First-principles data

[HSE06 hybrid DFT] monoclinic hafnium oxide, lutetium–lutetium complex (Lu_{Hf}–Lu_{Hf}), charge -1, spin 1/2, about C1 symmetry, nucleus: Lu with 7 O at 2.16 to 2.29 Å, part of the defect, 2.23 Å from the atom with the most spin (remark: this charge is never the stable one; the isotropic part lacks core polarization): isotropic ¹⁷⁵Lu hyperfine coupling a = -34.2 MHz, anisotropic ¹⁷⁵Lu hyperfine constant b (A∥ = a + 2b) = -1.11 MHz
[rev-vdW-DF2] SiI2CH3* decomposition to CH3* and SiI2* over the Si-terminated (210) facet of HfSi (lattice parameters ordered b < c < a) (remark: this method missed its lab check; only an estimate, as no saddle converged): Ea from the adsorbed reactant = 1.94 eV
[RPBE//rev-vdW-DF2] reaction Me-amd* → CH3CNCH3* + CH3N* on Co/Si-terminated CoSi2(110), Me-amd: N,N'-dimethylacetamidinate: Ea from the adsorbed reactant = 1.02 eV
[HISS] wurtzite GaN (P63mc), Zn on Ga's site next to a vacancy of Ga, net spin 2 μB at charge -2 and 1 μB at charge -3, in a metastable form at charge -3 (remark: the pair isn't bound at some charges; this method missed its lab check): trap level Et − Ev (2−/3−) = 2.67 eV, trap depth Ec − Et (2−/3−) = 1.39 eV
[LAK on r²SCAN geometries] amorphous 2:3:1 indium-gallium-zinc oxide, Ga atom (bonded to 5 O; 3.91 Å from the defect) (the lower in coupling of 2 such) at an O vacancy holding two H (charge +2; as one H on metal and a hydroxyl; the missing O was bonded to 1 In and 2 Ga; nearest metals Ga at 1.9 Å, In at 2.1 Å, Ga at 2.5 Å, In at 3.1 Å and Ga at 3.5 Å) (remark: such values missed their lab check; a learned potential made the glass): ⁷¹Ga NMR quadrupolar coupling parameter C_Q = -13.9 MHz
[RPBE//rev-vdW-DF2] Rh(hfac)(CO)2* → Rh(CF3C(O)CC(CF3)O)(CO)2* + H* on Rh(211) with 11.2 B atoms nm⁻² preadsorbed, 1.78 nm² cell, hfac: hexafluoroacetylacetonate (remark: the surface itself rearranges): Ea from the adsorbed reactant = 1.48 eV, apparent activation energy relative to the gas-phase reactant = 0.93 eV
[DFT (PBEsol)] OH-terminated monoclinic ZrO2(-111) (4.5 bridging OH nm⁻²), band of the O-H stretch of OH bonded to two Zr (one mode per cell) at the reacting site after the step O-H* + HfCl4 → O-HfCl3* + HCl, 1.3 nm² cell (remark: not checked against measurements; the product may have lower forms): integrated IR absorption intensity per cell, polarised along the surface normal = 19 km/mol
[harmonic transition-state theory on optB88-vdW//rev-vdW-DF2] elementary step H2O* → OH* + H* on CH2CHCH2-covered Ir(111) with 2.9 preadsorbed CH2CHCH2 per nm², 1.03 nm² cell (remark: the same calculation in rev-vdW-DF2 missed its lab check on clean surfaces' barriers; any barrier to entering the layer is left out): base-10 logarithm of the reaction probability per incident gas molecule at 300 °C, if not blocked by the layer = -4.8
[r²SCAN+rVV10] α-cristobalite SiO2(101) with 4.9 single silanols per nm², band of the umbrella of CH3 bonded to N (2 modes per cell) at the reacting site after the step O-HfCl3* + Me2NNH2 → O-HfCl2(NHNMe2)* + HCl (earlier: HfCl4 binds at O-H and loses Cl as HCl), 1.6 nm² cell (remark: not checked against measurements; the product may have lower forms): integrated IR absorption intensity per cell, polarised along the surface normal = 2.0 km/mol
[PBEsol on HSE06 geometries] diamond (carbon), magnesium–nitrogen complex (Mg_{C}–N_{C}), charge 0, spin 1/2, about Cs symmetry, nucleus: C with 4 C at 1.48 to 1.55 Å, 1.48 Å from the atom with the most spin (remark: not a gapped ground state in this method): isotropic HFCC for ¹³C = -10.1 MHz, axial component b of the carbon-13 hyperfine tensor (A∥ = a + 2b) = 1.48 MHz, Voronoi spin population of the atom = 0.006 electrons
[HSE06-D3(BJ)//r²SCAN+rVV10] α-AlF3(01-12) with one added AlF3 unit, reaction Al* + 3 F* + THF(g) → AlF3(THF)(g) at the added Al atom (originally bonded to 5 F), 1.92 nm² cell (remark: not checked against measurements): overall ΔE per removed atom = 1.51 eV
[DD-RSH-CAM] GaAl7N8 (gallium aluminum nitride) (#8), beryllium substituting for gallium (Be_{Ga}), an ordered alloy (remark: this method missed its lab check): trap level Et − Ev (+/0) = 0.16 eV, trap depth Ec − Et (+/0) = 5.83 eV
[DD-RSH-CAM] BiSbTe3 (P2/m), Sn on Te's site, an ordered alloy, on the 2n site with 1 Sb + 2 Bi neighbours at a mean 3.04 Å (remark: an unsure finite-size correction; spin-orbit coupling matters here, and is left out; this method missed its lab check): trap level Et − Ev (0/2−) = 0.09 eV, trap depth Ec − Et (0/2−) = 0.38 eV
[HSE06 ΔSCF on r²SCAN+rVV10 geometries] bare a-Al2O3, C atom (in CF; bonded to F, and to O and Al of the surface) of reacted CF2 (split into CF (on Al and O) and F (on Al)), coverage 0.90 per nm² (remark: its lab check passed, but had no case like this; one small patch, and a learned potential made the glass; other products may be lower; less sure, as electrons probably drifted into a level that the hole pulls down): binding energy Eb of the carbon 1s level with respect to the vacuum level of the surface without adsorbates (calibrated to one measured line) = 295.54 eV
[r2SCAN meta-GGA] In-Zn-O in the amorphous phase (In:Zn at. ratio 1:5), Zn atom (bonded to 4 O; 3.67 Å from the defect) at an O vacancy (charge 0; the missing O was bonded to 4 Zn; nearest metals Zn at 1.6 Å, Zn at 1.7 Å, Zn at 1.8 Å, Zn at 2.5 Å and In at 3.0 Å) (remark: such values missed their lab check; a learned potential made the glass; it may ionize in a larger cell): electric quadrupole interaction constant C_Q(⁶⁷Zn) = 14.6 MHz, quadrupolar asymmetry parameter ηQ = 0.80
[harmonic transition-state theory on optB88-vdW//rev-vdW-DF2] Al(N(CH3)2)(Me-amd)* → Al(Me-amd)* + N(CH3)2* on the Al/Ru-terminated RuAl(110) surface, Me-amd: N,N'-dimethylacetamidinate (remark: the same calculation in rev-vdW-DF2 missed its lab check on barriers): lg(k_fwd/s⁻¹) at 200 °C = 4.8, lg(k_fwd/s⁻¹) at 300 °C = 6.2, lg(k_fwd/s⁻¹) at 400 °C = 7.3, log10 of the backward rate constant in site⁻¹ s⁻¹ at 300 °C and unit coverages = 9.8
[rev-vdW-DF2//r²SCAN+rVV10] β-ZrF4(100) with one added ZrF4 unit, reaction Zr(OH)2* + 2 F* → ZrF2(OH)2(g) at the added Zr atom (originally bonded to 6 F), 1.54 nm² cell (remark: not checked against measurements): ΔE_des of the etch product = 1.85 eV
[ωB97X-D3(BJ)] gaseous Te(NHMe)(NEtMe), name: (ethylmethylamido)(methylamido)tellurium: min. Te-N distance (centre to ligand) = 1.988 Å, largest Te–N separation between centre and ligand = 1.998 Å, nitrogen–tellurium–nitrogen angle = 106 deg
[rev-vdW-DF2] elementary step *CH3C → *CH2C + *H on the Ni/Si-terminated (010) facet of NiSi in the cell setting with b < a < c (remark: this method missed its lab check): Ea from the adsorbed reactant = 0.58 eV
[r²SCAN on HSE06 geometries] wurtzite AlN (P63mc), Ti on Al's site next to Zr on Al's site, charge -1, spin 1/2, about Cs symmetry, nucleus: Al with 4 N at 1.87 to 1.88 Å, 2.83 Å from the atom with the most spin, mean of 2 alike (remark: the ground state is unsure; the isotropic part lacks core polarization): ²⁷Al Fermi contact coupling A_iso = 8.71 MHz, axial part b of the aluminum-27 hyperfine interaction (A∥ = A_iso + 2b) = 1.24 MHz
[r²SCAN on HSE06 geometries] hexagonal La2O3 (P-3m1), Y on La's site next to a vacancy of O, charge +1, spin 1/2, on the O site with 6 La at a mean 2.73 Å, about Cs symmetry, nucleus: Y with 6 O at 2.19 to 2.61 Å, part of the defect, 3.97 Å from the atom with the most spin: Voronoi spin population of the atom = 0.105 electrons
[r²SCAN ΔSCF on r²SCAN+rVV10 geometries] pristine p(2×2)-reconstructed Ge(100) with buckled dimers, surface Ge atom (bonded to 3 Ge, and to Se of the adsorbate; 0.4 Å below the adsorbate-free surface's top heavy atom) beside reacted H2Se (split into HSe (on Ge) and H (on Ge)), coverage 0.78 per nm² (remark: its lab check passed, but had no case like this; a 3p hole stands in for the 3d one; other products may be lower): binding energy Eb of the germanium 3d5/2 level with respect to the vacuum level of the surface without adsorbates (calibrated to one measured line) = 33.76 eV, EB(Ge 3d5/2) − EB(substrate Ge 3d5/2) = -0.03 eV, initial-state contribution to the Ge 3d5/2 core-level shift relative to the substrate peak = -0.17 eV, final-state contribution to the Ge 3d5/2 core-level shift relative to the substrate peak = 0.14 eV
[harmonic transition-state theory on RPBE//rev-vdW-DF2] the reaction Si2H6* → 2 SiH3* on Ru/Si-terminated CsCl-type RuSi(110) precovered with 3.1 PF3 per nm², 0.97 nm² cell (remark: the barrier may be too low, as DFT didn't follow the whole path): log10 of the backward rate constant in site⁻¹ s⁻¹ at 300 °C and unit coverages = -0.5, base-10 logarithm of the reaction probability per incident gas molecule at 300 °C, if not blocked by the layer = -8.7
[HSE06 hybrid DFT] 4H-silicon carbide (#186), carbon–fluorine complex (C_{Si}–F_{C}), 4H polytype, charge +2, spin 1/2, on the hexagonal site of Si and the quasi-cubic site of C, about Cs symmetry, nucleus: Si with 4 C at 1.87 to 1.92 Å, 2.69 Å from the atom with the most spin, mean of 2 alike: Voronoi spin population of the atom = 0.038 electrons, l = 0 projected spin population in the atom's PAW sphere = 0.008 electrons, integrated p spin density inside the atomic PAW sphere = 0.011 electrons, integrated d spin density inside the atomic PAW sphere = 0.006 electrons
[optB88-vdW//rev-vdW-DF2] reaction Ru(C6H6)(chd)* → Ru(chd)* + C6H6* on Ru(0001) precovered with 7.5 CO per nm², 1.59 nm² cell, chd: 1,3-cyclohexadiene (remark: the same calculation in rev-vdW-DF2 missed its lab check on clean surfaces' barriers; the path may rise further; any barrier to entering the layer is left out; only an estimate, as no saddle converged): apparent activation energy relative to the gas-phase reactant = -0.94 eV
[rev-vdW-DF2 with spin-orbit coupling] ZrS2/In2Te3 heterobilayer with polar α-In2Se3-type In2Te3, 2×2 on √3×√3 cells, rotated by 30°, the polar layer strained to fit, as the polar layer's dipole switches from away from ZrS2 to toward it (remark: not checked against measurements; rough, as the gap is nearly or fully closed): change in the atom-averaged electrostatic potential difference V(ZrS2) − V(polar layer) = 0.279 V
[LAK on r²SCAN geometries] amorphous 2:1:3 indium-gallium-zinc oxide, In atom (bonded to 5 O; to 6 O without the defect; 2.43 Å from the defect) at an O vacancy (charge 0; the missing O was bonded to 2 In, 1 Ga and 1 Zn; nearest metals In at 2.3 Å, In at 2.4 Å, Zn at 2.5 Å, Ga at 3.0 Å and Zn at 3.2 Å) (remark: such values missed their lab check, which had only other elements; a learned potential made the glass): ¹¹⁵In nuclear quadrupole coupling constant (C_Q) = 292 MHz
[RPBE] diffusion of the N self-interstitial in bulk rock-salt TiN (remark: not checked against measurements): migration energy (Em) = 0.67 eV
[optB88-vdW//rev-vdW-DF2] NiO(iPr-dad) adsorbed on Ni(111), iPr-dad: 1,4-diisopropyl-1,4-diazabutadiene (remark: the same calculation in rev-vdW-DF2 missed its lab check): reaction energy of formation from solid nickel and the gases CH4, NH3, H2O and H2 = 5.78 eV
[r²SCAN+rVV10 on rescaled r²SCAN geometries] pentatitanium trisilicide (Ti5Si3) (#193), helium interstitial migration (remark: not checked against measurements): [001] migration barrier ΔE_mig without zero-point vibrational energy (ZPVE) = 0.40 eV, energy barrier for [001] diffusion with zero-point vibrational energy from r2SCAN = 0.34 eV
[HSE06 (relaxed in HSE06) + transition-state theory with r²SCAN prefactors] V_O filled by one H in low-density amorphous InGaZnO4 (mass density 5.53 g/cm³), mean over sites (remark: a learned potential made the glass; not checked against measurements): log10 hopping rate [s⁻¹], easiest (lowest-Ea) H hop among metals, charge +1, 100 °C = -4.8, log10 hopping rate [s⁻¹], easiest (lowest-Ea) H hop among metals, charge +1, 250 °C = 0.4, log10 hopping rate [s⁻¹], easiest (lowest-Ea) H hop among metals, charge +1, 400 °C = 3.3
[harmonic transition-state theory on r²SCAN+rVV10//rev-vdW-DF2] reaction Ti(N(CH3)2)4* → Ti(CH3NCH2)(N(CH3)2)3* + H* on Si-terminated C54-TiSi2(111) precovered with 13.2 H per nm², 1.82 nm² cell (remark: the same calculation in rev-vdW-DF2 missed its lab check on clean surfaces' barriers; the surface itself rearranges; the layer rearranges into a lower form than its reference; the layer has a lower arrangement that the search missed; counts from the reactant's rearranged layer; the search may have missed a lower arrangement of the layer; may include a further rebuilding of the surface; may be too fast, as any rise to the separated fragments isn't counted): lg(k_fwd/s⁻¹) at 200 °C = -0.5, lg(k_fwd/s⁻¹) at 300 °C = 1.4, lg(k_fwd/s⁻¹) at 400 °C = 2.7